First-principles data

Task: estimate the DFT (PBEsol) result for FeCo2Ni in P-6m2.
Answer: density of states N(E) averaged over approximately EF ± 0.2 eV 1.166 states/eV per atom, average band velocity magnitude at EF 2.468 10⁵ m/s, spin polarization near the Fermi level -52.01 %, largest on-site spin moment 2.137 μB, ħω_p (directional average) 5.451 eV and ħω_p,ab 5.659 eV

Task: estimate the LAK result for MnZn4Se5 in R3m (remark: doubtful: it includes the strain energy of another functional's geometry).
Answer: formation energy -0.90 eV atom⁻¹

Q: What does DFT (PBEsol) give for titanium tantalum vanadium carbide (TiTa4VC4) in C2/m, monoclinic (-1% biaxial strain in the (001) plane)?
A: The volume per atom is 11.8 A^3/atom.

Q: What does MACE-MPA-0 (machine-learned potential) give for orthorhombic RuB2 (+1.6% biaxial strain in the (001) plane) (remark: without LO-TO splitting)?
A: The maximum zone-center phonon frequency (no LO-TO splitting) is 629 cm-1.

Q: What does DFT (PBEsol) give for indium tantalum vanadium oxide (In2TaVO8) in Amm2, orthorhombic?
A: The largest Ta–ligand distance in the first coordination shell is 1.898 Å.

Q: What does mBJ give for cubic ZrBaO3 in Pm-3m, cubic (+0.75% uniaxial strain along [001])?
A: The conduction-band effective mass is 0.60 m₀.

Q: What does DFT (PBE) give for Ba3SeTe2 in P3m1, trigonal (P3m1 order with 31% unlike pairs) (remark: doubtful: it includes the strain energy of another functional's geometry)?
A: The relative energy taking the P-6m2 atomic ordering with 38% unlike-species pairs as zero is -6.410 meV per atom.

Task: estimate the PBE+D3(BJ) result for ordered Sn0.75Si0.25S2 in P-3m1, trigonal (on the lattice of Sn3SiSe8).
Answer: conduction-band effective mass 0.22 m₀